Simulation summary

Crystal; Symmetry; Case; Method; Remark; Result
monoclinic ordered AlGaTe0.5S0.5Se2; Pm; -; r2SCAN+D3(BJ); -; "highest zone-centre vibration of the computed cell 390.4 cm⁻¹; energy of mixing from AlGaSSe2 and AlGaTeSe2 in the R3m structure 14.26 meV/atom"
tetragonal AuCu2VSe4; P-42m; lattice fixed to that of AgCu2VSe4; r2SCAN; -; "mean distance to the nearest neighbour 2.401 Å; mean distance from the Au site to its 4 nearest neighbours 2.600 Å"
hexagonal BaCdOSe; P63mc; lattice fixed to that of BaCdOS; r2SCAN; -; "mean distance to the nearest neighbour 2.352 Å; mean distance from the Se site to its 3 nearest neighbours 2.637 Å"
rhombohedral ordered In0.8Ga0.2P0.6Sb0.4; R3m; (11-20) plane strained biaxially by +1.6%; r2SCAN; without LO-TO splitting; highest zone-center phonon frequency 311 cm⁻¹
orthorhombic Mn3HgS3Te; Pmm2; -; SevenNet-0 (machine-learned potential); not the ground state; formation energy -0.4 eV per atom
Cd3ZnO4; P-43m; -0.5% biaxial strain in the (110) plane; PBEsol; without LO-TO splitting; highest zone-center phonon frequency 495 cm⁻¹
trigonal HfSn2SSe5; P3m1; -; PBEsol; -; mean electron effective mass 0.38 electron masses
Pd2CuIn; P4/mmm; -; r2SCAN; -; "elastic constant C13 129.5 GPa; elastic constant C33 200.4 GPa; elastic constant C44 79.52 GPa; Poisson's ratio (Hill average) 0.329; longitudinal speed of sound in a polycrystal 4.667 km/s; transverse speed of sound in a polycrystal 2.358 km/s"
monoclinic LiInZrSe3; P21/m; -; PET-OMat-S (machine-learned potential); -; "shear modulus (Hill average) 15.99 GPa; Young's modulus (Hill average) 40.05 GPa; Poisson's ratio (Hill average) 0.253; longitudinal speed of sound in a polycrystal 3.153 km/s; transverse speed of sound in a polycrystal 1.814 km/s; elastic Debye temperature 203.4 K"
tetragonal W3TiCN3; P4mm; -; HSE06; doubtful: it includes the strain energy of another functional's geometry; formation energy -0.3 eV per atom
orthorhombic BaSrCuAs2; Cmc21; -; PBEsol; -; "density 5.393 g/cm³; mean distance to the nearest neighbour 2.731 Å; lattice constant a 4.330 Å; lattice constant b 16.53 Å; lattice constant c 7.543 Å; mean distance from the Cu site to its 4 nearest neighbours 2.556 Å"
monoclinic ordered InAlTe2.5S0.5; Cm; -; r2SCAN+D3(BJ); -; "mean distance from S to its 2 nearest neighbours 2.284 Å; mean distance from Te to its 2 nearest neighbours 2.724 Å"
Zr2PtPdGe2; P-6m2; -; r2SCAN; -; formation energy -0.8 eV per atom
BaLaPd2Sb2; P-3m1; -; rSCAN; doubtful: it includes the strain energy of another functional's geometry; formation energy -1.2 eV per atom
cubic Cs2TaBiO6; Fm-3m; -; r2SCAN; -; formation energy -1.9 eV per atom
rhombohedral ordered In0.4Sc0.4Al0.2N; R3m; lattice fixed to that of Y2Sc2AlN5; r2SCAN; -; lowest optical phonon at the zone centre (negative if imaginary) 80.32 cm⁻¹